According to DFT (r2SCAN), Sr3Al3SiGeNbO14 [P3] (remark: doubtful) has a mean electron mass of 2.55 electron masses. At the DFT (r2SCAN) level, Ga2Al3PSb2As2 [C2, No. 5] shows a mean electron mass of 0.15 electron masses. At the WC level, magnesium zinc selenide (MgZnSe2) [Cmmm, No. 65] shows a mean electron mass of 0.15 electron masses. At the DFT (r2SCAN) level, SnGeO3 [R-3, No. 148] (remark: doubtful: differences from other cells or methods may come from unequal k-meshes, smearings or other settings) shows a mean electron mass of 0.90 electron masses. According to optB86b-vdW, cadmium tin chloride (CdSnCl6) [R-3, No. 148] has a mean electron mass of 0.47 electron masses. At the hybrid DFT (HSE06) level, In4PAs2Sb [I-42m, No. 121] shows a mean electron mass of 0.03 electron masses. At the vdW-DF-C09 level, As4TeS5 [Cm, No. 8] shows a mean electron mass of 0.28 electron masses. At the DFT (r2SCAN) level, Al4SnSiTe2 [I-4, No. 82] (remark: doubtful) shows a mean electron mass of 0.36 electron masses.